Calculated properties

am-InGaZnO4, O atom (neighbours Ga at 1.81 Å (which has 4 O), Zn at 1.96 Å (4 O), In at 2.00 Å (4 O); 2.56 Å from the defect) at an O vacancy (charge +2; the missing O was bonded to 2 In and 1 Zn; nearest metals In at 2.0 Å, In at 2.1 Å, Zn at 2.8 Å, Zn at 3.5 Å and Ga at 3.6 Å) by r2SCAN (remark: such values missed their lab check; a learned potential made the glass; includes a lasting rearrangement of the glass; the sign means little, as η is near 1) → ¹⁷O quadrupolar coupling constant C_Q 5.45 MHz, asymmetry parameter of the nuclear quadrupole interaction 0.98